Relaxed structures from a DFT study of a Si vacancy near the interface of SiO2 on relaxed Si0.5Ge0.5(001)

They can include metastable forms and reference structures, such as a clean host or a free molecule. Learned potentials proposed many of the starting structures, and made any amorphous part.

A periodic cell (Ge47H4O72Si88, charge +1, net moment 1 μB), relaxed in r2SCAN:
211
Lattice="11.1006 0 0 0 11.1006 0 0.0499 0.6202 30.3851" pbc="T T T"
H 2.733 8.363 0.016
O 10.451 5.531 0.081
Ge 6.662 1.158 0.457
Ge 1.737 7.323 0.508
O 5.067 9.32 0.486
Si 4.73 4.79 0.653
Si 6.601 6.364 0.674
Si 2.249 0.996 0.776
O 0.749 0.287 0.897
Si 9.519 4.466 0.859
Si 10.443 10.458 0.917
Si 5.78 8.386 1.644
Si 8.402 0.196 1.903
Ge 5.559 2.887 1.855
Si 2.904 5.742 1.853
Ge 0.164 8.503 1.989
Ge 10.927 3.105 2.164
Si 8.146 5.657 2.3
Ge 3.745 1.562 2.91
Ge 4.24 7.206 3.215
Si 7.022 9.799 3.152
Si 1.482 4.41 3.263
Ge 9.671 7.177 3.328
Ge 9.6 1.569 3.446
Si 6.869 4.146 3.488
Si 1.394 9.772 3.544
Ge 5.364 11.185 4.37
Si 2.731 2.95 4.621
Ge 5.484 5.68 4.708
Ge 11.052 5.703 4.68
Si 8.301 8.55 4.714
Ge 11.063 0.117 4.776
Si 2.86 8.471 4.757
Si 8.268 2.946 4.887
Ge 6.819 1.42 6.003
Ge 1.408 1.568 6.082
Si 4.087 4.284 6.067
Si 9.698 4.329 6.138
Ge 1.435 7.06 6.093
Ge 6.968 7.076 6.071
Si 4.173 9.89 6.056
Si 9.642 9.859 6.143
Ge 5.524 2.933 7.444
Si 2.788 11.234 7.445
Ge 11.109 2.957 7.504
Si 2.742 5.622 7.487
Si 8.32 5.692 7.495
Ge 5.567 8.525 7.46
Ge 11.098 8.495 7.484
Si 8.236 11.197 7.47
Ge 9.643 1.527 8.834
Si 6.956 4.297 8.848
Ge 4.12 7.086 8.822
Ge 4.12 1.532 8.875
Si 1.399 4.303 8.908
Ge 9.678 7.088 8.893
Si 1.433 9.874 8.856
Si 6.943 9.857 8.899
Si 8.328 2.948 10.242
Ge 5.534 5.676 10.229
Si 2.779 8.49 10.246
Ge 11.095 11.228 10.244
Si 2.777 2.955 10.267
Ge 11.083 5.657 10.283
Si 8.303 8.507 10.264
Ge 5.55 11.238 10.284
Si 4.131 4.324 11.643
Si 4.145 9.852 11.64
Si 9.672 9.859 11.621
Ge 1.423 1.563 11.669
Ge 6.988 1.57 11.674
Si 9.673 4.284 11.663
Ge 1.419 7.063 11.651
Ge 6.939 7.089 11.65
Ge 5.586 3.04 13.045
Si 8.3 5.657 13.011
Ge 11.056 8.47 12.983
Si 2.82 11.234 13.014
Si 8.36 11.23 13.037
Ge 11.115 2.982 13.092
Si 2.763 5.634 13.063
Ge 5.522 8.495 13.072
Si 1.377 9.862 14.274
Ge 4.242 1.563 14.403
Ge 9.688 6.992 14.406
Si 7.016 9.842 14.404
Ge 9.698 1.554 14.464
Si 1.438 4.307 14.544
Si 6.932 4.441 14.498
Ge 4.064 7.072 14.461
Si 2.617 8.503 15.731
Si 8.323 3.028 15.784
Si 8.372 8.463 15.768
Ge 0.075 11.199 15.779
Ge 5.714 11.247 15.812
Si 2.808 2.849 15.87
Ge 0.049 5.737 15.954
Ge 5.52 5.838 15.955
Ge 3.753 10.237 16.86
Si 2.01 0.831 16.976
Si 10.184 9.391 16.965
Si 0.835 7.741 17.119
Si 7.155 1.57 17.166
Si 4.221 4.24 17.199
Ge 9.829 4.139 17.305
Si 6.951 7.327 17.291
H 10.822 3.064 17.765
O 8.404 0.939 18.061
O 7.664 6.188 18.197
O 3.302 5.075 18.321
H 3.952 9.847 18.319
Si 5.487 2.633 18.398
O 6.4 8.442 18.378
O 9.775 9.823 18.505
O 1.843 0.734 18.638
O 4.359 1.505 18.8
O 1.062 7.627 18.768
Si 8.816 5.438 19.042
Si 8.919 11.009 19.2
O 0.904 5.141 19.481
Si 2.925 1.527 19.554
O 2.299 2.995 19.599
Si 2.405 4.575 19.58
O 9.856 6.563 19.594
O 6.049 3.215 19.802
Si 0.353 6.623 19.83
Si 6.57 9.117 19.848
O 7.57 10.383 19.844
O 9.869 0.65 20.301
O 8.102 4.753 20.33
O 5.118 9.617 20.396
Si 6.638 4.288 20.84
O 5.594 5.521 20.935
O 7.151 8.058 20.946
O 3.186 1.019 21.049
O 3.019 5.017 20.997
O 3.84 7.465 21.184
O 0.695 6.97 21.364
Si 4.183 5.942 21.59
Si 4.328 8.932 21.645
Si 10.424 11.387 21.788
O 10.022 9.841 22.009
O 3.045 9.777 22.125
O 0.921 11.484 22.069
O 6.768 3.554 22.255
Si 2.52 11.309 22.267
Si 6.913 8.051 22.554
O 5.445 8.715 22.828
O 9.66 1.204 22.869
Si 0.527 6.776 22.958
O 7.017 6.533 23.093
O 4.176 5.757 23.201
O 11.102 5.326 23.444
O 8.023 8.885 23.364
Si 9.617 9.094 23.375
O 10.484 7.764 23.478
O 3.052 0.743 23.699
O 1.937 7.043 23.7
Si 6.445 3.15 23.774
O 4.975 2.515 23.933
Si 9.079 1.934 24.181
O 7.471 1.974 24.184
O 9.611 3.434 24.177
Si 3.19 6.284 24.382
Si 10.114 4.869 24.641
Si 7.258 5.961 24.592
Si 4.013 1.512 24.75
O 6.608 4.48 24.694
O 9.973 9.939 24.674
O 8.847 5.856 24.863
O 2.7 5.025 25.274
O 3.972 7.347 25.308
O 9.531 1.226 25.561
O 6.588 7.014 25.633
O 4.882 0.529 25.727
O 3.066 2.428 25.7
Si 10.228 10.921 25.89
O 10.902 4.757 26.057
O 0.723 11.141 26.063
Si 3.148 3.904 26.341
Si 5.223 7.603 26.296
O 5.288 9.18 26.654
O 4.631 4.245 26.883
Si 4.639 10.627 26.99
O 3.038 10.554 27.15
O 9.632 10.271 27.255
Si 1.576 11.112 27.434
Si 10.698 5.025 27.63
O 2.256 3.913 27.681
O 5.002 6.762 27.669
O 9.17 5.518 27.878
O 1.443 1.455 28.142
Si 5.174 5.198 28.06
O 0.547 6.26 28.119
O 6.717 4.741 28.216
O 0.895 10.022 28.421
O 5.188 11.143 28.447
O 11.022 3.688 28.538
Si 10.396 9.841 28.608
Si 1.389 2.977 28.66
Si 7.975 5.41 28.945
O 10.179 8.298 29.019
Si 0.161 7.142 29.431
O 4.412 5.001 29.479
H 7.313 2.355 29.568
O 7.462 6.827 29.599
O 9.931 10.848 29.782
Si 4.973 11.351 30.061
O 1.952 2.933 30.206
O 8.519 4.452 30.159
O 3.419 0.739 30.345

A periodic cell (Ge47H4O72Si88, charge +2), relaxed in r2SCAN:
211
Lattice="11.1006 0 0 0 11.1006 0 0.0499 0.6202 30.3851" pbc="T T T"
O 10.471 5.472 0.13
O 0.495 0.18 0.511
Ge 6.55 1.147 0.494
Ge 1.727 7.316 0.527
O 4.955 9.326 0.56
Si 4.678 4.718 0.715
Si 6.555 6.331 0.725
Si 10.222 10.323 0.832
Si 9.491 4.435 0.894
Si 5.714 8.367 1.691
Si 8.314 0.168 1.912
Si 2.875 5.722 1.896
Ge 5.42 2.783 1.964
Ge 0.272 8.62 2.04
Ge 10.92 3.066 2.184
Si 8.15 5.661 2.331
Si 7.024 9.743 3.206
Ge 3.839 1.27 3.31
Si 1.514 4.322 3.295
Ge 4.22 7.181 3.262
Ge 9.604 1.512 3.442
Ge 9.771 7.166 3.353
Si 6.855 4.117 3.508
Si 1.659 10.086 3.454
Ge 5.539 11.132 4.6
Si 2.775 2.902 4.729
Ge 0.016 5.664 4.711
Ge 5.497 5.663 4.746
Si 8.364 8.51 4.731
Si 2.883 8.552 4.74
Ge 0.021 0.117 4.78
Si 8.297 2.93 4.889
Ge 6.929 1.427 6.118
Si 4.116 4.279 6.128
Ge 1.473 7.101 6.079
Ge 7.002 7.056 6.094
Si 9.704 9.84 6.149
Ge 1.403 1.567 6.161
Si 9.722 4.312 6.154
Si 4.225 9.844 6.151
Ge 5.559 2.925 7.497
Si 2.777 5.658 7.501
Si 8.348 5.671 7.517
Ge 0.034 8.484 7.509
Ge 5.61 8.482 7.524
Si 2.812 11.216 7.487
Si 8.334 11.182 7.523
Ge 0.016 2.957 7.56
Ge 4.144 1.52 8.907
Ge 9.689 1.517 8.899
Si 1.423 4.329 8.915
Si 6.989 4.287 8.886
Ge 4.16 7.063 8.877
Ge 9.706 7.078 8.908
Si 6.994 9.846 8.92
Si 1.463 9.858 8.893
Si 8.353 2.934 10.28
Si 2.803 2.963 10.274
Ge 5.566 5.654 10.271
Ge 11.109 5.657 10.305
Si 2.809 8.477 10.278
Si 8.339 8.497 10.287
Ge 0.038 11.212 10.289
Ge 5.589 11.228 10.3
Si 9.696 9.851 11.648
Ge 1.452 1.572 11.684
Ge 7.009 1.561 11.702
Si 4.153 4.313 11.668
Si 9.698 4.282 11.68
Ge 1.44 7.058 11.676
Ge 6.967 7.087 11.668
Si 4.178 9.844 11.654
Si 8.325 5.656 13.02
Ge 11.079 8.464 13.008
Si 2.851 11.235 13.017
Ge 0.035 2.979 13.104
Ge 5.604 3.028 13.065
Si 2.782 5.625 13.081
Ge 5.548 8.488 13.085
Si 8.38 11.22 13.06
Si 1.4 9.869 14.275
Ge 4.261 1.552 14.415
Ge 9.703 6.984 14.425
Si 7.033 9.83 14.42
Ge 9.716 1.556 14.473
Si 6.951 4.446 14.5
Ge 4.081 7.072 14.465
Si 1.45 4.301 14.556
Si 2.639 8.507 15.728
Si 8.336 3.034 15.782
Si 8.383 8.451 15.785
Ge 0.093 11.201 15.781
Ge 5.724 11.232 15.819
Si 2.817 2.835 15.867
Ge 0.063 5.728 15.967
Ge 5.537 5.836 15.952
Ge 3.765 10.233 16.875
Si 2.023 0.826 16.987
Si 10.197 9.393 16.961
Si 7.158 1.571 17.145
Si 0.851 7.746 17.101
Si 4.227 4.236 17.174
Ge 9.835 4.133 17.317
Si 6.954 7.32 17.308
H 10.822 3.054 17.78
O 8.422 0.951 18.028
O 7.645 6.167 18.214
O 3.294 5.087 18.272
H 3.96 9.839 18.332
Si 5.491 2.633 18.376
O 6.405 8.434 18.396
O 9.793 9.836 18.501
O 1.855 0.738 18.649
O 4.376 1.513 18.833
O 1.08 7.641 18.75
Si 8.819 5.439 19.047
Si 8.925 11.025 19.172
O 0.892 5.145 19.431
Si 2.399 4.594 19.531
Si 2.93 1.547 19.559
O 2.307 3.015 19.58
O 9.855 6.585 19.566
O 6.095 3.247 19.748
Si 0.353 6.629 19.788
Si 6.573 9.152 19.844
O 7.569 10.416 19.812
O 9.855 0.67 20.288
O 8.123 4.778 20.365
O 5.123 9.674 20.381
Si 6.63 4.326 20.798
O 3.014 5.068 20.938
O 5.597 5.57 20.852
O 7.156 8.132 20.981
O 3.153 1.062 21.072
O 3.86 7.514 21.144
O 0.705 6.959 21.325
Si 4.189 5.985 21.515
Si 4.322 8.983 21.617
Si 10.385 11.381 21.771
O 9.992 9.826 21.973
O 3.002 9.784 22.072
O 0.874 11.49 22.071
O 6.654 3.599 22.226
Si 2.472 11.306 22.245
Si 6.886 8.132 22.581
O 5.42 8.812 22.83
O 9.596 1.173 22.864
Si 0.47 6.712 22.894
O 4.173 5.79 23.127
O 6.92 6.602 23.097
O 10.991 5.256 23.316
Si 9.625 9.071 23.343
O 10.411 7.691 23.405
O 8.02 8.925 23.423
O 2.989 0.68 23.709
Si 6.337 3.17 23.732
O 1.856 6.945 23.696
O 4.895 2.477 23.935
O 7.39 2.019 24.119
Si 8.985 1.89 24.165
O 9.639 3.336 24.304
Si 3.166 6.235 24.311
Si 10.041 4.852 24.56
Si 7.151 5.959 24.563
O 10.168 9.886 24.615
Si 3.971 1.432 24.74
O 6.457 4.497 24.661
O 8.739 5.784 24.772
O 2.762 4.908 25.15
O 3.899 7.284 25.295
O 9.278 1.068 25.53
O 3.036 2.32 25.737
O 6.522 6.984 25.661
O 4.827 11.539 25.723
Si 10.128 10.865 25.859
O 10.864 4.945 25.96
O 0.563 11.353 26.177
Si 3.16 3.835 26.263
Si 5.134 7.529 26.308
O 5.166 9.103 26.695
O 4.582 4.141 26.945
Si 4.557 10.564 26.995
O 2.929 10.532 27.138
O 9.559 10.091 27.166
Si 1.474 11.049 27.442
O 2.139 3.899 27.517
Si 10.582 5.094 27.525
O 4.897 6.676 27.67
O 9.082 5.586 27.847
Si 5.117 5.13 28.103
O 6.671 4.716 28.247
O 0.544 6.149 28.163
O 10.834 3.63 28.289
O 1.475 1.378 28.405
O 0.756 10.024 28.447
Si 1.228 3.115 28.518
O 5.072 11.081 28.46
Si 10.251 9.688 28.56
O 10.16 8.141 28.943
Si 7.924 5.415 28.962
O 4.365 4.93 29.527
Si 0.171 7.06 29.465
H 7.184 2.365 29.605
O 7.395 6.813 29.631
O 9.643 10.598 29.741
O 1.742 2.991 30.069
O 8.522 4.449 30.141
Si 4.892 11.319 30.077
Si 1.84 1.352 30.161
O 3.285 0.711 30.292
H 2.816 8.87 30.304

A periodic cell (Ge47H4O72Si88, charge +2), relaxed in r2SCAN:
211
Lattice="11.1006 0 0 0 11.1006 0 0.0499 0.6202 30.3851" pbc="T T T"
O 10.463 5.532 0.09
H 2.722 8.384 0.051
Ge 6.685 1.144 0.437
Ge 1.75 7.301 0.495
O 5.079 9.316 0.474
Si 4.733 4.774 0.637
Si 6.602 6.354 0.654
Si 2.272 0.983 0.771
Si 9.526 4.457 0.846
Si 10.469 10.443 0.936
O 0.81 0.218 0.972
Si 5.793 8.381 1.625
Ge 5.575 2.871 1.833
Si 2.907 5.723 1.844
Si 8.415 0.181 1.895
Ge 0.123 8.431 1.964
Ge 10.936 3.089 2.144
Si 8.134 5.635 2.282
Ge 3.761 1.566 2.899
Si 7.027 9.793 3.144
Ge 4.259 7.184 3.185
Si 1.479 4.4 3.252
Ge 9.59 1.569 3.433
Ge 9.636 7.137 3.351
Si 6.865 4.132 3.48
Si 1.193 9.566 3.709
Ge 5.38 0.093 4.365
Si 2.743 2.952 4.608
Ge 5.492 5.676 4.703
Ge 11.054 5.684 4.676
Si 2.93 8.483 4.734
Si 8.293 8.549 4.719
Ge 11.043 0.142 4.803
Si 8.269 2.947 4.885
Ge 6.815 1.436 6.007
Ge 1.43 1.578 6.087
Si 4.083 4.295 6.059
Si 9.695 4.325 6.143
Ge 1.398 7.099 6.068
Ge 6.964 7.074 6.076
Si 4.19 9.914 6.067
Si 9.616 9.85 6.17
Ge 5.515 2.947 7.448
Ge 11.11 2.958 7.504
Si 2.753 5.658 7.471
Si 8.322 5.696 7.498
Ge 5.571 8.529 7.466
Ge 11.088 8.511 7.507
Si 2.791 11.238 7.455
Si 8.226 11.217 7.48
Ge 9.646 1.535 8.842
Si 6.954 4.305 8.849
Ge 4.121 7.099 8.829
Ge 4.122 1.542 8.881
Si 1.394 4.331 8.888
Ge 9.672 7.087 8.904
Si 1.435 9.885 8.868
Si 6.942 9.863 8.905
Si 8.328 2.958 10.245
Ge 5.536 5.683 10.234
Si 2.778 2.977 10.257
Ge 11.085 5.664 10.289
Si 2.778 8.499 10.255
Si 8.302 8.516 10.269
Ge 5.553 11.246 10.29
Ge 11.095 11.237 10.253
Si 4.13 4.335 11.644
Si 4.145 9.86 11.645
Si 9.671 9.867 11.626
Ge 1.419 1.585 11.667
Ge 6.989 1.581 11.678
Si 9.671 4.293 11.666
Ge 1.419 7.071 11.656
Ge 6.937 7.102 11.655
Ge 5.586 3.049 13.047
Si 8.3 5.668 13.012
Ge 11.053 8.478 12.988
Si 8.36 11.24 13.041
Si 2.822 11.253 13.011
Ge 11.112 2.994 13.098
Si 2.763 5.643 13.068
Ge 5.52 8.506 13.079
Si 1.375 9.875 14.269
Ge 4.242 1.574 14.406
Ge 9.686 6.999 14.411
Si 7.015 9.853 14.406
Ge 9.695 1.564 14.468
Si 1.437 4.317 14.549
Si 6.932 4.453 14.501
Ge 4.062 7.081 14.466
Si 2.616 8.516 15.728
Si 8.323 3.04 15.788
Si 8.369 8.472 15.767
Ge 0.074 11.208 15.778
Ge 5.714 11.258 15.815
Si 2.807 2.858 15.872
Ge 0.048 5.744 15.96
Ge 5.52 5.845 15.958
Ge 3.754 10.246 16.86
Si 2.009 0.84 16.976
Si 10.18 9.4 16.964
Si 0.833 7.751 17.12
Si 7.156 1.581 17.17
Si 4.221 4.247 17.203
Ge 9.832 4.144 17.312
Si 6.951 7.335 17.293
H 10.827 3.064 17.756
O 8.406 0.945 18.056
O 7.671 6.191 18.184
O 3.301 5.087 18.317
H 3.956 9.853 18.317
Si 5.484 2.637 18.404
O 6.398 8.445 18.376
O 9.771 9.831 18.501
O 1.84 0.737 18.633
O 4.355 1.507 18.792
O 1.06 7.637 18.765
Si 8.816 5.447 19.046
Si 8.914 11.015 19.202
O 0.904 5.15 19.471
Si 2.922 1.532 19.552
O 2.298 3.001 19.581
Si 2.404 4.582 19.576
O 9.856 6.572 19.592
O 6.045 3.22 19.805
Si 0.353 6.63 19.831
Si 6.566 9.121 19.849
O 7.562 10.39 19.835
O 9.864 0.651 20.303
O 8.097 4.76 20.327
O 5.111 9.616 20.392
Si 6.635 4.293 20.844
O 5.592 5.524 20.94
O 7.151 8.064 20.945
O 3.181 1.026 21.045
O 3.018 5.015 20.994
O 3.832 7.464 21.184
O 0.7 6.97 21.364
Si 4.178 5.943 21.592
Si 4.322 8.932 21.644
Si 10.421 11.386 21.79
O 10.024 9.839 22.012
O 3.039 9.779 22.119
O 0.917 11.49 22.066
O 6.772 3.555 22.255
Si 2.515 11.311 22.262
Si 6.91 8.055 22.554
O 5.44 8.715 22.826
O 9.652 1.197 22.872
Si 0.522 6.774 22.957
O 7.018 6.537 23.092
O 4.166 5.753 23.203
O 11.101 5.32 23.437
O 8.017 8.892 23.365
Si 9.613 9.091 23.376
O 10.471 7.755 23.471
O 3.049 0.743 23.694
O 1.928 7.042 23.709
Si 6.443 3.151 23.774
O 4.969 2.524 23.931
Si 9.072 1.929 24.181
O 7.463 1.972 24.188
O 9.606 3.428 24.176
Si 3.181 6.278 24.384
Si 10.112 4.863 24.633
Si 7.261 5.959 24.588
Si 4.013 1.51 24.74
O 6.608 4.481 24.693
O 9.974 9.922 24.685
O 8.849 5.851 24.865
O 2.692 5.018 25.279
O 3.967 7.337 25.314
O 9.525 1.22 25.561
O 6.59 7.008 25.636
O 4.89 0.525 25.711
O 3.065 2.414 25.703
Si 10.228 10.919 25.888
O 10.906 4.747 26.05
O 0.724 11.142 26.06
Si 3.145 3.893 26.338
Si 5.224 7.596 26.292
O 5.292 9.174 26.651
O 4.629 4.236 26.878
Si 4.649 10.625 26.971
O 3.05 10.56 27.148
O 9.64 10.28 27.267
Si 1.584 11.104 27.423
Si 10.701 5.015 27.618
O 2.262 3.894 27.688
O 5.006 6.758 27.672
O 9.177 5.516 27.874
Si 5.173 5.192 28.048
O 0.549 6.252 28.116
O 1.435 1.435 28.159
O 6.714 4.73 28.218
O 0.914 9.998 28.407
O 5.206 11.14 28.431
O 11.021 3.684 28.538
Si 10.416 9.838 28.604
Si 1.383 2.962 28.657
Si 7.976 5.404 28.93
O 10.185 8.299 29.032
Si 0.16 7.134 29.419
O 4.408 4.989 29.471
H 7.349 2.353 29.562
O 7.469 6.823 29.588
O 9.983 10.845 29.798
Si 4.995 11.343 30.037
O 1.926 2.911 30.218
O 8.522 4.45 30.15
O 3.448 0.744 30.34

A periodic cell (Ge47H4O72Si88, net moment 2 μB), relaxed in r2SCAN:
211
Lattice="11.1006 0 0 0 11.1006 0 0.0499 0.6202 30.3851" pbc="T T T"
H 2.71 8.358 0.034
O 10.431 5.521 0.088
Ge 6.668 1.158 0.475
Ge 1.724 7.313 0.537
O 5.079 9.309 0.48
Si 4.72 4.793 0.668
Si 6.598 6.356 0.694
O 0.779 0.2 0.826
Si 2.241 0.98 0.765
Si 9.538 4.428 0.898
Si 10.44 10.44 0.915
Si 5.782 8.379 1.65
Si 8.421 0.21 1.92
Ge 5.551 2.886 1.866
Si 2.887 5.727 1.882
Ge 11.026 3.003 2.04
Ge 0.139 8.49 2.009
Si 8.148 5.636 2.295
Ge 3.731 1.553 2.908
Si 7.024 9.805 3.15
Ge 4.233 7.204 3.22
Si 1.423 4.407 3.267
Ge 9.653 7.163 3.348
Ge 9.616 1.617 3.436
Si 6.862 4.146 3.503
Si 1.376 9.772 3.555
Ge 5.365 0.091 4.372
Si 2.712 2.962 4.606
Ge 5.477 5.675 4.714
Ge 11.071 5.713 4.689
Si 8.296 8.555 4.717
Ge 11.041 0.13 4.765
Si 2.852 8.475 4.763
Si 8.276 2.935 4.884
Ge 6.81 1.441 6.01
Ge 1.399 1.572 6.075
Si 4.063 4.292 6.067
Si 9.69 4.344 6.134
Ge 1.411 7.079 6.106
Ge 6.957 7.083 6.073
Si 4.166 9.899 6.056
Si 9.63 9.874 6.143
Ge 5.506 2.941 7.443
Si 2.777 11.244 7.445
Ge 11.1 2.967 7.496
Si 2.726 5.636 7.489
Si 8.316 5.698 7.492
Ge 5.559 8.533 7.459
Ge 11.091 8.519 7.492
Si 8.225 11.21 7.471
Ge 9.638 1.537 8.833
Si 6.946 4.307 8.844
Ge 4.112 7.094 8.822
Ge 4.108 1.546 8.875
Si 1.388 4.311 8.908
Ge 9.668 7.101 8.89
Si 1.42 9.888 8.862
Si 6.934 9.867 8.899
Si 8.32 2.959 10.239
Ge 5.528 5.685 10.226
Si 2.771 8.501 10.245
Ge 11.088 11.244 10.249
Si 2.766 2.964 10.27
Ge 11.072 5.667 10.279
Si 8.295 8.516 10.263
Ge 5.539 11.248 10.28
Si 4.126 4.334 11.64
Ge 1.412 7.071 11.647
Ge 6.931 7.098 11.649
Si 4.137 9.863 11.64
Si 9.664 9.869 11.62
Ge 1.415 1.574 11.673
Ge 6.98 1.578 11.67
Si 9.664 4.294 11.662
Ge 5.58 3.048 13.042
Si 8.292 5.666 13.011
Ge 11.051 8.48 12.979
Si 2.813 11.244 13.016
Si 8.351 11.238 13.036
Ge 11.107 2.994 13.093
Si 2.757 5.643 13.061
Ge 5.516 8.504 13.07
Si 1.371 9.869 14.273
Ge 4.238 1.572 14.404
Ge 9.685 7.001 14.401
Si 7.01 9.848 14.402
Ge 9.692 1.562 14.46
Si 1.434 4.315 14.543
Si 6.924 4.446 14.498
Ge 4.058 7.081 14.459
Si 2.611 8.509 15.731
Si 8.315 3.031 15.784
Si 8.37 8.47 15.765
Ge 0.068 11.208 15.778
Ge 5.709 11.252 15.812
Si 2.804 2.858 15.875
Ge 0.046 5.746 15.95
Ge 5.513 5.845 15.955
Ge 3.746 10.245 16.86
Si 2.002 0.839 16.975
Si 10.182 9.397 16.963
Si 0.831 7.745 17.117
Si 7.151 1.57 17.165
Si 4.219 4.246 17.207
Ge 9.824 4.148 17.297
Si 6.951 7.331 17.283
H 10.817 3.076 17.768
O 8.396 0.941 18.073
O 7.66 6.2 18.204
O 3.302 5.068 18.344
H 3.942 9.857 18.32
Si 5.487 2.634 18.396
O 6.398 8.451 18.368
O 9.778 9.828 18.508
O 1.835 0.738 18.64
O 4.349 1.514 18.795
O 1.059 7.63 18.769
Si 8.815 5.442 19.036
Si 8.921 11.01 19.205
O 0.903 5.146 19.502
Si 2.921 1.526 19.555
O 2.287 2.991 19.627
Si 2.401 4.571 19.599
O 9.853 6.565 19.6
O 6.059 3.192 19.808
Si 0.35 6.63 19.834
Si 6.574 9.113 19.841
O 7.579 10.374 19.856
O 9.872 0.654 20.305
O 8.105 4.748 20.323
O 5.125 9.615 20.396
Si 6.649 4.269 20.84
O 5.595 5.494 20.933
O 7.145 8.035 20.928
O 3.197 1.004 21.043
O 3.015 5.011 21.019
O 3.853 7.452 21.169
O 0.688 6.995 21.366
Si 4.192 5.932 21.592
Si 4.336 8.919 21.639
Si 10.436 11.39 21.789
O 10.015 9.85 22.011
O 3.054 9.763 22.124
O 0.935 11.468 22.063
O 6.798 3.537 22.255
Si 2.534 11.297 22.265
Si 6.913 8.02 22.537
O 5.452 8.695 22.82
O 9.699 1.224 22.874
Si 0.544 6.799 22.962
O 7.015 6.504 23.076
O 4.199 5.763 23.204
O 8.029 8.845 23.341
O 11.108 5.353 23.443
Si 9.613 9.1 23.376
O 10.532 7.808 23.511
O 3.071 0.734 23.692
O 1.966 7.05 23.685
Si 6.478 3.131 23.775
O 5.012 2.484 23.919
Si 9.122 1.948 24.192
O 7.511 1.964 24.195
O 9.624 3.457 24.167
Si 3.208 6.288 24.383
Si 10.124 4.891 24.644
Si 7.263 5.951 24.584
Si 4.035 1.501 24.746
O 6.63 4.464 24.692
O 9.893 9.974 24.67
O 8.853 5.873 24.848
O 2.713 5.027 25.261
O 3.979 7.352 25.314
O 9.6 1.26 25.572
O 6.589 7.009 25.614
O 3.094 2.437 25.674
O 4.891 11.62 25.732
Si 10.236 10.92 25.894
O 0.743 11.061 26.03
O 10.906 4.781 26.057
Si 3.164 3.907 26.333
Si 5.236 7.6 26.302
O 5.313 9.178 26.652
O 4.641 4.256 26.883
Si 4.652 10.618 27.001
O 3.05 10.521 27.143
O 9.638 10.277 27.256
Si 1.584 11.076 27.414
Si 10.697 5.016 27.64
O 2.254 3.905 27.653
O 5.023 6.76 27.67
O 9.167 5.499 27.886
O 1.44 1.442 28.061
Si 5.186 5.196 28.077
O 0.552 6.239 28.14
O 6.724 4.728 28.232
O 0.895 10.013 28.419
O 5.196 11.141 28.45
O 11.024 3.657 28.506
Si 1.394 2.95 28.624
Si 10.396 9.824 28.611
Si 7.984 5.391 28.976
O 10.184 8.277 28.996
O 4.409 5.009 29.483
Si 0.157 7.125 29.453
H 7.302 2.352 29.576
O 7.459 6.809 29.613
O 9.912 10.814 29.785
O 1.985 2.891 30.144
Si 4.984 11.348 30.073
O 8.534 4.429 30.174
O 3.431 0.725 30.346
